First-principles data

samarium ruthenium oxide (Sm5Ru2O12) (C2/m, no. 12) by r2SCAN => energy separation to the next valence band of the same spin 0.12 eV